Computed values

PBE+D3(BJ) gives NaSbCl2I2 in P3m1 (remark: doubtful) a hole mass (harmonic mean over directions) of 2.150 m_e. PBE+U gives W2CoZn2O8 in C2/c a magnetic moment of 0.1 μB per atom. DFT-PBE gives ordered Zr0.5Ti0.5N in P4/mmm ((110) in-plane biaxial strain of +1%, no out-of-plane cell relaxation) a density of states within about 0.2 eV of the Fermi level of 0.421 states/eV per atom, a mean Fermi velocity of 7.247 10⁵ m/s, an energy relative to the unstrained cell of 4.429 meV/atom and a mean in-plane stress, positive in tension of 6.197 GPa. DFT-PBEsol gives ordered In0.6Ga0.4Sb in R3m (-3% equibiaxial strain in (0001)) a volume of 31 Å³ per atom. rev-vdW-DF2 gives VWSSe3 in P3m1 a formation energy of -0.6 eV per atom. PBE+U gives Gd2PtNiP2 in Pmc2_1 a volume of 19 Å³ per atom. DFT-r2SCAN predicts that La2Si2O7 in P2_1/m (+1% equibiaxial strain in (001)) has a lattice constant a of 5.181 Å, a lattice constant b of 8.763 Å, a lattice constant c of 7.542 Å, a density of 4.487 g/cm³, a mean distance to the nearest neighbour of 1.759 Å and a shortest distance from Si to its first shell of neighbours of 1.608 Å. As measured, unstrained La2Si2O7 (monoclinic, P21/c) has a density of 4.85 g/cm³. PET-MAD-S 1.6 (machine-learned potential) predicts that TiNbSi2 in Immm has a formation energy of -0.4 eV per atom.